Co2 Dy1 Ti2 in I4/mmm, -1.5% axial strain in the [100] direction / DFT (PBEsol) (remark: doubtful) / uniaxial stress (tension positive): -2.115 GPa
S6 Sn1 Ti1 Zr1 in P3m1, +2% axial strain in the [11-20] direction / rVV10 / uniaxial stress (tension positive): 2.207 GPa